{"formula": "HfZrTiWS8", "sg": "P2/m", "xc": "rev-vdW-DF2", "reflectance at 589 nm [%]": 36.67, "refractive index at 589 nm": 2.411, "extinction coefficient at 589 nm": 1.896, "refractive index at 193 nm": 1.946, "extinction coefficient at 193 nm": 1.921}
{"formula": "Ag4Al3GaTe8", "sg": "Cm", "xc": "r²SCAN", "density of states within about 0.4 eV of the Fermi level [states/eV per atom]": 0.066}
{"formula": "tetragonal BiOBr", "sg": "P4/nmm", "case": "-4.5% biaxial strain in the (001) plane", "xc": "HSE06+D3", "strain normal to the (001) plane [%]": 5.831}
{"formula": "NiGeS₃", "sg": "P3̄1m, No. 162", "xc": "rev-vdW-DF2", "magnetic moment [μB per atom]": 0.1}
{"formula": "Ge₂N₂O", "sg": "Cmc2₁, No. 36", "case": "+1.5% uniaxial strain along [100]", "xc": "PBE0", "theoretical band gap [eV]": 5.1}
{"formula": "GaKSe₂", "sg": "I4̄2d, No. 122", "xc": "HSE06", "volume [Å³ per atom]": 29}
{"formula": "Hg3SnS4", "sg": "Pm-3m", "xc": "LDA", "Poisson's ratio (Hill average)": 0.346, "longitudinal speed of sound in a polycrystal [km/s]": 4.029, "transverse speed of sound in a polycrystal [km/s]": 1.957, "elastic Debye temperature [K]": 240.4}
{"formula": "MnSc₂Mg₂S₆", "sg": "C2/m, No. 12", "xc": "HSE06", "largest spin moment on one atom [μB]": 4.491}
{"formula": "MnB₄", "sg": "Pnnm, No. 58", "case": "+2.25% uniaxial strain along [100]", "xc": "PET-OMat-S (machine-learned potential)", "energy relative to the unstrained cell [meV/atom]": 4.819, "uniaxial stress, positive in tension [GPa]": 9.615}
{"formula": "TaZrAl₂N₄", "sg": "P2/m, No. 10", "xc": "SevenNet-0 (machine-learned potential)", "remark": "without LO-TO splitting", "highest zone-center phonon [cm⁻¹]": 769}
{"formula": "InS", "sg": "Pnnm, No. 58", "xc": "PBEsol+D3(BJ)", "electron effective mass [electron masses]": 0.44, "lab value": "electron mass 0.4 m_e (orthorhombic)"}
{"formula": "MgZn2SSe2", "sg": "P3m1", "xc": "evGW0@r2SCAN", "theoretical band gap [eV]": 0.9}
{"formula": "Zr4TaGe3", "sg": "I4/mcm", "xc": "LDA+SOC", "remark": "doubtful: it includes the strain energy of another functional's geometry", "formation energy [eV per atom]": -0.8}
{"formula": "ordered Ba₀.₅Sr₀.₅Zr₀.₅Ti₀.₅O₃", "sg": "F4̄3m, No. 216", "case": "+4.5% uniaxial strain along [001]", "xc": "rev-vdW-DF2", "volume [Å³ per atom]": 14}
{"formula": "cubic perovskite FeBaO₃", "case": "+1.2% uniaxial strain along [111]", "xc": "SCAN", "theoretical band gap [eV]": 0.0}
{"formula": "MgFe₂MnN", "sg": "P4/mmm, No. 123", "xc": "MACE-MPA-0 (machine-learned potential)", "bulk modulus [GPa]": 132}